compound & system & functional & remark & result \\
\hline
gas-phase reaction SEt2 → SEt + Et & - & r2SCAN-D4//PBE0-D3(BJ) & not checked against measurements & bond strength as the dissociation enthalpy at T = 298 K 275.0 kJ mol⁻¹ \\
hexagonal close-packed ruthenium & - & RPBE + Boltzmann transport with electron-phonon scattering & the same calculation in r2SCAN missed its lab check on Hall coefficients for a constant mean free path & 295 K ordinary Hall coeff. (low field, B along a, − for electrons, + for holes) 1.90 ×10⁻¹⁰ m³/C; low-field ordinary Hall coeff. (295 K, B ∥ c, n-type negative) 1.96 ×10⁻¹⁰ m³/C; orientation-averaged normal Hall coefficient at 295 K (low field, negative for n-type conduction) 1.92 ×10⁻¹⁰ m³/C; lattice-scattering-limited Hall mobility at 295 K based on averages over directions 28 cm²/(V s) \\
w-Al$_{0.75}$Sc$_{0.25}$N:Y with Y at 8.33% of cation sites & (0001) thin film under -2% biaxial strain, one quasirandom Al$_{32}$Sc$_{12}$Y$_{4}$N$_{48}$ supercell & r2SCAN+rVV10 & not checked against measurements & a lattice parameter 3.218 angstrom; unit-cell dimension along the c axis 5.142 angstrom \\
HCHO/hydroxylated m-ZrO$_{2}$($\bar{1}$11), bridging OH density 4.5 nm⁻² & molecular adsorption, coverage 0.75 nm⁻² & RPBE-D3//r2SCAN+rVV10 & not checked against measurements; a bond of the surface opens & binding energy to the surface (negative if bound) -1.14 eV \\